Computed values

formula; system; functional; remark; result
a-InZnO (In:Zn = 1:3); "O atom (bonded to 1 In and 3 Zn; 3.78 Å from the defect) at an O vacancy holding two H (charge +2; as one H on metal and a hydroxyl; the missing O was bonded to 3 In and 1 Zn; nearest metals Zn at 1.7 Å, In at 2.0 Å, In at 2.6 Å, In at 3.0 Å and In at 3.6 Å)"; LAK on r2SCAN geometries; "such values missed their lab check; a learned potential made the glass"; nuclear quadrupole coupling constant C_Q of ¹⁷O 1.76 MHz
amorphous In-Ga-Zn oxide (In:Ga:Zn = 2:1:2); "O atom (bonded to 2 In, 1 Ga and 1 Zn; to 2 In and 1 Ga without the defect; 3.68 Å from the defect) at interstitial H (charge -1; as a hydroxyl; nearest metals Ga at 2.3 Å, Zn at 2.4 Å, In at 2.9 Å, Zn at 3.1 Å and In at 3.3 Å)"; LAK on r2SCAN geometries; "such values missed their lab check; a learned potential made the glass; the structure isn't a minimum in HSE06; metals trap two of the electrons, and in HSE06 such forms are almost never as stable as charge +1; includes a lasting rearrangement of the glass"; nuclear quadrupole coupling constant C_Q of ¹⁷O 2.93 MHz
amorphous In-Ga oxide (In:Ga = 1:1); "O atom (bonded to 1 In and 2 Ga; 2.66 Å from the defect) at an O vacancy holding one H (charge +1; as H on metal; the missing O was bonded to 2 In and 2 Ga; nearest metals Ga at 1.6 Å, In at 2.2 Å, In at 2.3 Å, Ga at 2.6 Å and Ga at 3.6 Å)"; r2SCAN; "such values missed their lab check; a learned potential made the glass"; "nuclear quadrupole coupling constant C_Q of ¹⁷O 5.72 MHz; quadrupolar asymmetry parameter ηQ 0.29"
amorphous Ga2O3; "O atom (bonded to 3 Ga; 2.45 Å from the defect) at an O vacancy (charge +2; the missing O was bonded to 3 Ga; nearest metals Ga at 1.8 Å, Ga at 2.1 Å, Ga at 2.4 Å, Ga at 2.8 Å and Ga at 3.3 Å)"; LAK on r2SCAN geometries; "such values missed their lab check; a learned potential made the glass; the structure isn't a minimum in HSE06; includes a lasting rearrangement of the glass"; nuclear quadrupole coupling constant C_Q of ¹⁷O 6.04 MHz
amorphous In-Ga oxide (In:Ga = 1:2); "O atom (bonded to 2 In and 2 Ga; 3.69 Å from the defect) at an O vacancy (charge +2; the missing O was bonded to 1 In and 2 Ga; nearest metals Ga at 2.1 Å, In at 2.1 Å, Ga at 2.2 Å, Ga at 2.6 Å and Ga at 3.4 Å)"; LAK on r2SCAN geometries; "such values missed their lab check; a learned potential made the glass; the sign means little, as η is near 1"; nuclear quadrupole coupling constant C_Q of ¹⁷O -1.48 MHz
a-GaZnO (Ga:Zn = 5:1); "O atom (bonded to 3 Ga; 2.35 Å from the defect) at interstitial H (charge -1; as H on metal; nearest metals Zn at 1.7 Å, Ga at 1.7 Å, Ga at 2.6 Å, Ga at 2.6 Å and Ga at 3.3 Å)"; HSE06 on r2SCAN geometries; "such values missed their lab check; a learned potential made the glass; usually not the lowest form at this charge"; nuclear quadrupole coupling constant C_Q of ¹⁷O 5.58 MHz
amorphous In-Ga oxide (In:Ga = 2:1); "O atom (bonded to 3 In and 1 Ga; 3.03 Å from the defect) at an O vacancy holding two H (charge +2; as one H on metal and a hydroxyl; the missing O was bonded to 2 In and 2 Ga; nearest metals Ga at 1.8 Å, Ga at 1.9 Å, In at 2.7 Å, In at 3.2 Å and Ga at 3.5 Å)"; r2SCAN; "such values missed their lab check; a learned potential made the glass; includes a lasting rearrangement of the glass"; "nuclear quadrupole coupling constant C_Q of ¹⁷O 1.38 MHz; quadrupolar asymmetry parameter ηQ 0.32"
a-InZnO (In:Zn = 1:2); "O atom (bonded to 2 In and 2 Zn; 3.46 Å from the defect) at an O vacancy (charge 0; the missing O was bonded to 2 In and 2 Zn; nearest metals In at 1.7 Å, Zn at 2.1 Å, Zn at 2.4 Å, In at 2.6 Å and Zn at 3.2 Å)"; HSE06 on r2SCAN geometries; "such values missed their lab check; a learned potential made the glass; it may ionize in a larger cell"; nuclear quadrupole coupling constant C_Q of ¹⁷O 1.66 MHz
amorphous Ga-Zn oxide (Ga:Zn = 1:2); "O atom (bonded to 1 Ga and 3 Zn; 2.86 Å from the defect) at an O vacancy holding one H (charge +1; as H on metal; the missing O was bonded to 1 Ga and 3 Zn; nearest metals Ga at 1.8 Å, Zn at 2.0 Å, Zn at 2.3 Å, Zn at 3.1 Å and Ga at 3.4 Å)"; HSE06 on r2SCAN geometries; "such values missed their lab check; a learned potential made the glass; includes a lasting rearrangement of the glass; the sign means little, as η is near 1"; nuclear quadrupole coupling constant C_Q of ¹⁷O -2.29 MHz
a-GaZnO (Ga:Zn = 1:1); O atom (bonded to 3 Ga at 1.85 to 1.91 Å), undefected host, quenched structure no. 7; HSE06 on r2SCAN geometries; "such values missed their lab check; a learned potential made the glass"; nuclear quadrupole coupling constant C_Q of ¹⁷O 5.78 MHz
amorphous In-Ga-Zn oxide (In:Ga:Zn = 1:3:2); "O atom (bonded to 2 Ga and 2 Zn; 3.65 Å from the defect) at an O vacancy (charge +2; the missing O was bonded to 2 Ga and 1 Zn; nearest metals Ga at 1.9 Å, Zn at 2.6 Å, Ga at 2.6 Å, Ga at 3.3 Å and Zn at 3.4 Å)"; LAK on r2SCAN geometries; "such values missed their lab check; a learned potential made the glass"; nuclear quadrupole coupling constant C_Q of ¹⁷O 2.50 MHz
a-InGaZnO (In:Ga:Zn = 10:1:1); "O atom (bonded to 4 In; 3.95 Å from the defect) at interstitial H (charge -1; as H on metal; nearest metals In at 1.9 Å, In at 2.2 Å, Ga at 2.9 Å, Zn at 2.9 Å and In at 3.1 Å)"; r2SCAN; "such values missed their lab check; a learned potential made the glass; usually not the lowest form at this charge; the sign means little, as η is near 1"; "nuclear quadrupole coupling constant C_Q of ¹⁷O 0.98 MHz; quadrupolar asymmetry parameter ηQ 0.93"
a-InGaZnO (In:Ga:Zn = 1:4:1); "O atom (bonded to 3 Ga; 3.88 Å from the defect) at an O vacancy holding two H (charge +2; as one H on metal and a hydroxyl; the missing O was bonded to 2 Ga and 1 Zn; nearest metals Ga at 1.8 Å, Ga at 1.9 Å, Zn at 2.6 Å, Ga at 2.9 Å and Ga at 3.7 Å)"; HSE06 on r2SCAN geometries; "such values missed their lab check; a learned potential made the glass"; nuclear quadrupole coupling constant C_Q of ¹⁷O 6.19 MHz
a-InGaO (In:Ga = 3:1); "O atom (bonded to 1 In and 2 Ga; 3.41 Å from the defect) at two interstitial H from a split H2 (charge 0; as one H on metal and a hydroxyl; the metals nearest to either H are In at 1.9 Å, In at 2.4 Å, Ga at 2.4 Å, In at 2.5 Å and In at 2.9 Å)"; LAK on r2SCAN geometries; "such values missed their lab check; a learned potential made the glass"; nuclear quadrupole coupling constant C_Q of ¹⁷O 4.41 MHz
a-InGaZnO (In:Ga:Zn = 1:3:6); "O atom (bonded to 4 Zn; 2.74 Å from the defect) at interstitial H (charge -1; as H on metal; nearest metals Zn at 1.6 Å, Zn at 1.8 Å, Ga at 2.5 Å, Zn at 3.1 Å and Zn at 3.3 Å)"; HSE06 on r2SCAN geometries; "such values missed their lab check; a learned potential made the glass; usually not the lowest form at this charge; the sign means little, as η is near 1"; nuclear quadrupole coupling constant C_Q of ¹⁷O -1.28 MHz
a-InGaZnO (In:Ga:Zn = 4:1:1); "O atom (bonded to 3 In and 1 Zn; 2.62 Å from the defect) at an O vacancy (charge +2; the missing O was bonded to 3 In; nearest metals In at 2.3 Å, In at 2.5 Å, In at 2.8 Å, In at 3.0 Å and In at 3.1 Å)"; LAK on r2SCAN geometries; "such values missed their lab check; a learned potential made the glass"; nuclear quadrupole coupling constant C_Q of ¹⁷O -3.39 MHz
a-InGaZnO (In:Ga:Zn = 3:2:1); "O atom (bonded to 3 In; 2.94 Å from the defect) at an O vacancy holding one H (charge +1; as H on metal; the missing O was bonded to 2 In, 1 Ga and 1 Zn; nearest metals Ga at 1.8 Å, Zn at 2.1 Å, In at 2.2 Å, In at 2.5 Å and In at 3.4 Å)"; r2SCAN; "such values missed their lab check; a learned potential made the glass"; "nuclear quadrupole coupling constant C_Q of ¹⁷O 4.60 MHz; quadrupolar asymmetry parameter ηQ 0.26"
amorphous InGaZnO4 of low density (4.75 g/cm³); "O atom (bonded to 1 Ga and 3 Zn; to 1 Ga and 2 Zn without the defect; 2.44 Å from the defect) at an O vacancy with one H 4.1 Å away (charge +1; as H on metal; the missing O was bonded to 2 Ga and 1 Zn; the metals nearest to the vacant site are Zn at 2.0 Å, Ga at 2.5 Å, Ga at 3.3 Å, In at 3.6 Å and In at 3.7 Å)"; r2SCAN; "such values missed their lab check; a learned potential made the glass; includes a lasting rearrangement of the glass"; "nuclear quadrupole coupling constant C_Q of ¹⁷O 3.16 MHz; quadrupolar asymmetry parameter ηQ 0.64"
amorphous In-Zn oxide (In:Zn = 2:1); "O atom (bonded to 2 In and 2 Zn; 2.56 Å from the defect) at an O vacancy holding one H (charge +1; as H on metal; the missing O was bonded to 4 In; nearest metals In at 2.1 Å, In at 2.2 Å, In at 2.4 Å, In at 2.8 Å and Zn at 3.7 Å)"; LAK on r2SCAN geometries; "such values missed their lab check; a learned potential made the glass; the structure isn't a minimum in HSE06"; nuclear quadrupole coupling constant C_Q of ¹⁷O 2.97 MHz
amorphous In-Ga-Zn oxide (In:Ga:Zn = 1:1:2); "O atom (bonded to 1 In and 2 Ga; 3.55 Å from the defect) at interstitial H (charge -1; as a hydroxyl; nearest metals Zn at 2.4 Å, Zn at 2.5 Å, Zn at 2.5 Å, Ga at 2.5 Å and Zn at 2.9 Å)"; LAK on r2SCAN geometries; "such values missed their lab check; a learned potential made the glass; it may ionize in a larger cell; metals trap two of the electrons, and in HSE06 such forms are almost never as stable as charge +1"; nuclear quadrupole coupling constant C_Q of ¹⁷O 4.84 MHz
a-InGaZnO (In:Ga:Zn = 2:3:1); "O atom (bonded to 2 In and 1 Ga; to 2 In and 2 Ga without the defect; 3.09 Å from the defect) at interstitial H (charge -1; as a hydroxyl; nearest metals Ga at 2.3 Å, Ga at 2.3 Å, Ga at 2.7 Å, In at 2.8 Å and In at 2.9 Å)"; r2SCAN; "such values missed their lab check; a learned potential made the glass; metals trap two of the electrons, and in HSE06 such forms are almost never as stable as charge +1"; "nuclear quadrupole coupling constant C_Q of ¹⁷O 4.61 MHz; quadrupolar asymmetry parameter ηQ 0.23"
a-InGaZnO (In:Ga:Zn = 1:1:4); "O atom (neighbours Zn at 1.94 Å (which has 4 O), Zn at 2.02 Å (4 O), Zn at 2.13 Å (3 O), In at 2.15 Å (5 O); 2.59 Å from the defect) at an O vacancy (charge 0; the missing O was bonded to 1 In and 3 Zn; nearest metals Zn at 1.5 Å, Zn at 1.6 Å, Zn at 1.6 Å, In at 2.4 Å and Zn at 3.6 Å)"; LAK on r2SCAN geometries; "such values missed their lab check; a learned potential made the glass; the sign means little, as η is near 1"; "nuclear quadrupole coupling constant C_Q of ¹⁷O -2.20 MHz; quadrupolar asymmetry parameter ηQ 0.70"
a-InGaO (In:Ga = 1:5); O atom (bonded to 3 Ga at 1.84 to 1.90 Å), undefected host, quenched structure no. 6; r2SCAN; "such values missed their lab check; a learned potential made the glass"; "nuclear quadrupole coupling constant C_Q of ¹⁷O 5.96 MHz; quadrupolar asymmetry parameter ηQ 0.22"
a-InZnO (In:Zn = 5:1); "O atom (bonded to 3 In and 1 Zn; 2.64 Å from the defect) at an O vacancy holding one H (charge +1; as H on metal; the missing O was bonded to 3 In and 1 Zn; nearest metals In at 1.8 Å, In at 2.0 Å, Zn at 2.2 Å, In at 2.4 Å and In at 3.4 Å)"; HSE06 on r2SCAN geometries; "such values missed their lab check; a learned potential made the glass; includes a lasting rearrangement of the glass"; nuclear quadrupole coupling constant C_Q of ¹⁷O 1.82 MHz